Simulation summary

compound  symmetry  functional  result
TiNbCo6  P-6m2  r2SCAN  calculated band-gap energy 0.00 eV
GaAl2N3  #119  LDA  E_f -1.45 eV/atom
AuCu2In  P-3m1  PBEsol  mass per unit volume 11.55 g/cm3; mean NN distance 2.665 Å; lattice parameter along the a axis 2.966 Å; unit-cell edge length c 8.284 Å; mean Cu-site bond distance (CN = 12) 2.827 Å
Ti2AgAl  P3m1  r2SCAN  average volume per atom 16.8 Å^3/atom